Calculated properties

Q: What does linear response in PBEsol give for Ni2CuCdN in P4/mmm?
A: The electron-phonon interaction constant λ is 0.18.